[r2SCAN meta-GGA] B2 ScAg (110) surface (Pm3̄m, cubic), 7.2 Å thin film: computed band gap = 0.0 eV
[sX-LDA] monoclinic GaAlBAs₃ (010) surface (Cm, monoclinic), 5.6 Å thin film: computed band gap = 0.6 eV
[WC] tetragonal Ir₈Pt (101) surface (I4/mmm, tetragonal), 13.9 Å thin film: computed band gap = 0.0 eV
[HSE06 hybrid DFT] trigonal LaCoPoO₆ (112̄0) surface (P312, trigonal), 5.2 Å thin film: computed band gap = 1.8 eV